First-principles data

With vdW-DF3-opt1, we obtain for the (101) surface of NiCu2Zn3 (P4/mmm) (10.4 Å film) a DOS within ~0.2 eV of E_F of 0.361 states/eV per atom. With r2SCAN meta-GGA, we obtain for Y2RuNi(110) surface (P4/mmm) (11.9 Å slab) (remark: doubtful) a DOS within ~0.2 eV of E_F of 0.685 states/eV per atom. Calculations on CaMg5Ag2(010) surface (Immm) (4.3 Å slab) with r2SCAN+D3(BJ)-ATM yield a DOS within ~0.2 eV of E_F of 0.778 states/eV per atom. With DFT (PBEsol), we obtain for Sc6RuGa2(10-10) surface (P-62m) (6.6 Å slab) a DOS within ~0.2 eV of E_F of 1.553 states/eV per atom. Calculations on Nb2CoAl3(10-10) surface (P63/mmc) (4.4 Å slab) with WC yield a DOS within ~0.2 eV of E_F of 0.844 states/eV per atom, a spin polarisation of the electronic states near the Fermi level of 7.14 % and a largest local spin magnetic moment μ_spin of 0.448 μ_B. Calculations on a film with its surfaces parallel to the (001) planes of TaSn (about 11 Å thick, with germanium in place of the outermost tin) with r2SCAN meta-GGA yield a DOS within ~0.2 eV of E_F of 0.464 states/eV per atom. With optB88-vdW, we obtain for Mg8La(110) surface (I4/mmm) (6.8 Å slab) a DOS within ~0.2 eV of E_F of 0.528 states/eV per atom. Calculations on a film with its surfaces parallel to the (001) planes of thorium monocarbide (ThC) (about 8 Å thick, with niobium in place of the outermost thorium) with r2SCAN meta-GGA yield a DOS within ~0.2 eV of E_F of 0.506 states/eV per atom. Calculations on HfZrMoZn(110) surface (F-43m) (9.3 Å slab) with optB88-vdW yield a DOS within ~0.2 eV of E_F of 0.905 states/eV per atom. With r2SCAN meta-GGA, we obtain for Ti2VN3(010) surface (P21/m) (4.4 Å slab) a DOS within ~0.2 eV of E_F of 0.645 states/eV per atom. With HSE06 hybrid DFT, we obtain for Pd3Au4 (Immm) a DOS within ~0.2 eV of E_F of 0.237 states/eV per atom. Calculations on BaMg2Ag2Ga2(11-20) surface (R-3m) (11.3 Å slab) with BLYP (remark: doubtful) yield a DOS within ~0.2 eV of E_F of 0.572 states/eV per atom.